Computed values

AlCa₂F₈, thin (100)-oriented layer, about 13 Å thick (on the ordered crystal's own axes), with Ba for the outermost Ca
functional: SG4
vacuum work function: 6.0 eV

Al₂Ru₃Ti, thin (010)-oriented layer, about 13 Å thick ({110} on the underlying cubic axes), with Ge for the outermost Al
functional: DFT-PBEsol
vacuum work function: 4.7 eV

Nb₂FeS₆, neutral point defect V_{S} (site 1 of 3) in a sheet, 27-atom cell
functional: HSEsol
remark: doubtful: this k-mesh is coarse for a metal
vacuum work function: 5.5 eV

Ni3Cu7 (space group C2/m), (010) surface, 7.1 Å film
functional: r2SCAN+rVV10
vacuum work function: 4.8 eV

Cu₃NiCo (space group R3m, No. 160), (112̄0) surface, 6.2 Å film
functional: HISS
vacuum work function: 4.2 eV

Hf2NbGa, (110) film, about 7 Å thick, with Al for the outermost Ga
functional: v2-sregTM
vacuum work function: 4.5 eV

MoGeSi (space group P4/mmm), (110) surface, 6.9 Å film
functional: DFT-HSE06
vacuum work function: 4.2 eV

Ru5Ir (space group P-62m), (10-10) surface, 16.2 Å film
functional: SCAN+rVV10
vacuum work function: 4.5 eV

Y₅N (space group R3̄m, No. 166), (112̄0) surface, 6.9 Å film
functional: DFT-HSE06
vacuum work function: 3.0 eV

Au₂MgCa (space group R3̄m, No. 166), (112̄0) surface, 11.6 Å film
functional: DFT-HSE06
vacuum work function: 3.5 eV

Sc2SiSe (space group Cmcm), (001) surface, 5.6 Å film
functional: DFT-r2SCAN
vacuum work function: 3.4 eV

ordered Hf₀.₅Zr₀.₅N (space group C2/m, No. 12), (010) surface, 4.7 Å film
functional: DFT-r2SCAN
vacuum work function: 3.8 eV

AlGaZn₂Ca (space group Imm2, No. 44), (100) surface, 12.2 Å film
functional: vdW-DF-cx
vacuum work function: 3.6 eV

TaAl6, (101) film, about 8 Å thick ({771} on the underlying cubic axes), with Ga for the outermost Al
functional: DFT-HSE06
vacuum work function: 4.1 eV

InRh₂Ba (space group R3̄m, No. 166), (112̄0) surface, 9.2 Å film
functional: DFT-HSE06
vacuum work function: 3.2 eV

La₂AsTe (space group P4/mmm, No. 123), (110) surface, 6.3 Å film
functional: r2SCAN+SOC
vacuum work function: 2.9 eV